Simulation summary

melt-quenched amorphous InGaZnO₄ (quench rate 3 K/ps), O atom (neighbours Ga at 1.97 Å (which has 5 O), Zn at 2.01 Å (4 O), Zn at 2.09 Å (4 O), In at 2.25 Å (5 O); 2.48 Å from the defect) at an O vacancy holding one H (charge +1; as H on metal; the missing O was bonded to 1 In, 1 Ga and 2 Zn; nearest metals Zn at 1.7 Å, Zn at 1.8 Å, Ga at 2.1 Å, In at 3.0 Å and Zn at 3.2 Å)
functional: LAK ΔSCF on r²SCAN geometries
remark: not checked against measurements; a learned potential made the glass; includes a lasting rearrangement of the glass; without the cell's charged background, about 0.2 eV higher per unit of positive charge
core-electron binding energy shift ΔCEBE of O 1s from the O mean in the defect-free film: 0.02 eV

O(2×2)/Ru(0001) surface with hcp-site O at 1/4 ML coverage, reacted SiI4 (split into ISi (on O and Ru) and 3 × I (on Ru)), coverage 0.99 per nm²
functional: r²SCAN on r²SCAN+rVV10 geometries
remark: other products may be lower
surface work function in the presence of the adsorbate: 4.86 eV